Q: What does r2SCAN give for Y$_3$PtIn$_3$Si$_2$ (P-62m)?
A: The electrons per atom (filled shells, Y 4d) is 2.2, the band centre from the Fermi level (filled shells, Y 4d) is -2.76 eV, the electrons per atom (filled shells, Pt 5d) is 9.0, the band centre from the Fermi level (filled shells, Pt 5d) is -4.07 eV, the electrons per atom (filled shells, In 5s) is 1.0 and the band centre from the Fermi level (filled shells, In 5s) is -6.87 eV.